Calculated properties

aqueous conversion of [Pt(OH)4(H2O)2] and C2H2O4 into [Pt(C2O4)(OH)2(H2O)2] with elimination of 2 H2O, ligand, in any protonation state: oxalate | r²SCAN-D4/SMD//B3LYP-D4 with 12 explicit outer waters (remark: not checked against measurements, and ωB97M-V/SMD's mean absolute error on binding constants is 2.5 log units) | decimal logarithm of the equilibrium constant K at 25 °C 7.1
aqueous equilibrium [MoO(OH)3(H2O)] + HSO4⁻ + H⁺ ⇌ [MoO(SO4)(OH)(H2O)3], ligand, in any protonation state: sulfate | r²SCAN-D4/SMD//B3LYP-D4 with no outer waters and a literature proton hydration energy (remark: not checked against measurements, and ωB97M-V/SMD's mean absolute error on binding constants is 9.3 log units) | decimal logarithm of the equilibrium constant K at 25 °C 0.8
aqueous-phase ligand exchange between [Hf(OH)4(H2O)2] and C6H6O3 yielding [Hf(C6H5O3)(OH)3(H2O)2] + H2O, ligand, in any protonation state: maltolate | ωB97M-V/SMD//B3LYP-D4 with 12 explicit outer waters (remark: not checked against measurements, and ωB97M-V/SMD's mean absolute error on binding constants is 2.5 log units) | decimal logarithm of the equilibrium constant K at 25 °C 8.8 | standard-state reaction Gibbs free energy (25 °C) -50.2 kJ/mol
the aqueous equilibrium [Sb(OH)3] + C10H16N2O8 ⇌ [Sb(C10H13N2O8)] + 3 H2O, ligand, in any protonation state: ethylenediaminetetraacetate | LC-ωPBE-D3(BJ)/SMD//B3LYP-D4 with no outer waters (remark: not checked against measurements, and ωB97M-V/SMD's mean absolute error on binding constants is 9.3 log units) | decimal logarithm of the equilibrium constant K at 25 °C 14.4
aqueous-phase ligand exchange between [Pt(OH)4(H2O)2] and C2H3N3 yielding [Pt(C2H3N3)(OH)4(H2O)] + H2O, ligand, in any protonation state: 1,2,4-triazole | ωB97M-V/SMD//B3LYP-D4 with 12 explicit outer waters plus a DLPNO-CCSD(T) correction found without them (remark: not checked against measurements, and ωB97M-V/SMD's mean absolute error on binding constants is 2.5 log units) | decimal logarithm of the equilibrium constant K at 25 °C 10.2
equilibrium in water between reactants [MoO2(C6H4O2)(OH)(H2O)]⁻ + C6H6O2 and products [MoO2(C6H4O2)(C6H5O2)(H2O)]⁻ + H2O, ligand, in any protonation state: catecholate | PBE0-D3(BJ)/SMD//B3LYP-D4 with 12 explicit outer waters (remark: not checked against measurements, and ωB97M-V/SMD's mean absolute error on binding constants is 2.5 log units) | decimal logarithm of the equilibrium constant K at 25 °C 3.3
aqueous equilibrium [MoO3(OH)]⁻ + C4H6O5 ⇌ [MoO2(C4H4O5)(OH)(H2O)]⁻, ligand, in any protonation state: L-malate | ωB97M-V/C-PCM//B3LYP-D4 with no outer waters (remark: not checked against measurements, and ωB97M-V/SMD's mean absolute error on binding constants is 9.3 log units) | decimal logarithm of the equilibrium constant K at 25 °C 5.0